Simulation summary

* tetragonal TaRhPd (I4mm, no. 107): r²SCAN ρλ figure of merit along the worst transport axis 23.3 ×10⁻¹⁶ Ω m²
* trigonal ZrAl4C4 (P-3m1, no. 164): r²SCAN λ at the reflectance dip 500 nm, minimum reflectance of the dip 20 %
* Er2Mo2C3 (C2/m): r²SCAN ρλ figure of merit along the worst transport axis 45.3 ×10⁻¹⁶ Ω m²
* triclinic ZnMnP2O7 (P-1, no. 2): r²SCAN+U largest spin magnetic moment in an atom-centered sphere 4.22 Bohr magnetons